the aqueous oxidation of the Si-Si bond of SiH2(SiH3)-SiH3 (a cluster model of silicon) by H2O2 with HF, 3 further explicit waters, etchant at 1 mol/L, its parts already together, one-step oxidation by r2SCAN-D4/SMD//B3LYP-D4 (remark: this method missed its lab check) => Gibbs energy change ΔG for forming the prereaction complex from the separated reactants at 25 °C 29.2 kJ mol⁻¹, Gibbs energy of the transition state relative to the separated reactants (2 Si-O bonds form, Si-Si breaks, O-O breaks and 2 H transfers, 25 °C) 80.7 kJ/mol, Gibbs free energy of the product complex relative to the separated reactants at 25 °C -455.2 kJ mol⁻¹
dissociative electron attachment to gas-phase MgF(OH) yielding Mg(OH)⁻ + F by B2GP-PLYP-D3(BJ)//ωB97X-D3(BJ) (remark: not checked against measurements) => thermodynamic threshold (T = 0 K) 4.93 eV
NiSi$_{2}$ in Fm$\bar{3}$m, free-standing [110] NW (diameter 0.81 nm), longitudinal transport at 300 K, one 15-atom Ni$_{5}$Si$_{10}$ unit per period by DFT (r2SCAN) (remark: not checked against measurements; magnetic here, unlike the bulk, perhaps spuriously; another spin state competes) => Sharvin conductance 3.84 G₀, ballistic conductance per unit area 0.580 ×10¹⁵ S/m², ballistic conductance per unit area relative to bulk 1.05, σ/σ$_{bulk}$ in the constant relaxation time approximation with τ = τ$_{bulk}$ 0.958, percentage of ballistic conductance carried by majority-spin electrons 56 %
polar orthorhombic (Pca21) Hf0.5Zr0.5O2 with La on 6.25% of the cation sites and P on 6.25% of the cation sites, stress-free, one quasi-random Hf14Zr14La2P2O64 cell, single domain, axis 1 the long one and 3 along the polarization as counted from fluorite by hybrid DFT (HSE06) (remark: not checked against measurements; the polar phase is strongly distorted; a more distorted form of the stress-free polar phase is lower) => C$_{44}$ 68 GPa, C$_{55}$ 26 GPa, C$_{66}$ 30 GPa
system of two uncharged As atoms in free space, lowest electronic state found, classical scattering, repulsive part of the potential, vs. center-of-mass energy by scalar-relativistic Hartree-Fock (remark: not checked against measurements) => diffusion cross-section Q⁽¹⁾ at E = 100 eV 3.98 Å², diffusion cross-section Q⁽¹⁾ at E = 300 eV 2.45 Å², diffusion cross-section Q⁽¹⁾ at E = 1000 eV 1.37 Å², diffusion cross-section Q⁽¹⁾ at E = 3000 eV 0.711 Å²
shorted capacitor of wurtzite Al0.67Sc0.33N (0001) on Ti-ended TiN(111) and under Al(111), 8 cation planes thick, ordered alloy with zigzag chains of the rarer cation, rock-salt TiN and fcc Al strained to fit the film, abrupt single-domain model, polarized away from the top interface, planes counted from the interface that the polarization points away from by r2SCAN+rVV10 (remark: not checked against measurements; the bottom electrode is strained by up to 5.6%; an electrode reconstructed) => cation ⟨q$_{Bader}$⟩ in cation layer 7 2.22 e, cation ⟨q$_{Bader}$⟩ in cation layer 8 1.75 e
amorphous Si3N4 with 4.3 NH2 and 4.3 NH per nm², reaction Ru(PhEt)(Et-chd) → Ru(PhEt)* + Et-chd (Ru(PhEt)(Et-chd) = (1-ethyl-1,4-cyclohexadiene)(ethylbenzene)ruthenium) at a full inhibitor layer of acetic acid (bound by AcOH + NH2* → C2H3O2* + NH3; 4.3 per nm²), less one molecule per cell,, 1.16 nm² cell by optB88-vdW//r2SCAN+rVV10 (remark: not checked against measurements; from a constrained structure, not a true saddle; its edge-sharing tetrahedra may be unusually reactive; one patch of a glass that a learned potential made; the slab has a lower form) => E$_{TS}$ − E(separated reactants) 0.70 eV, inhibitor-induced shift in transition-state energy (inhibited minus uninhibited surface, each at its best site) -0.25 eV
cubic AlP, H$_\text{P}$, neutral, off-site H, vacancy–interstitial-like, defect concentration 1×10²⁰ cm⁻³ by PBEsol (partly with r2SCAN force constants) + T-matrix and Boltzmann transport (remark: the same calculation in r2SCAN missed its lab check) => mode-averaged phonon scattering rate at 1 THz due solely to defect-induced mass disorder 0.048 ns⁻¹, mode-averaged phonon scattering rate at 1.5 THz due solely to defect-induced mass disorder 0.25 ns⁻¹, mode-averaged phonon scattering rate at 2 THz due solely to defect-induced mass disorder 0.83 ns⁻¹, mode-averaged phonon scattering rate at 3 THz due solely to defect-induced mass disorder 5.8 ns⁻¹, mode-averaged phonon scattering rate at 4 THz due solely to defect-induced mass disorder 23 ns⁻¹, mode-averaged phonon scattering rate at 6 THz due solely to defect-induced mass disorder 86 ns⁻¹